According to PBE, Dy2Pd2In (P4/mbm) (remark: 4f moments left out) has a total magnetic moment per atom of 0.00 μ_B/atom.

At the r2SCANh level, CrAs2O7 (P21) shows a formation energy per atom of -1.47 eV per atom.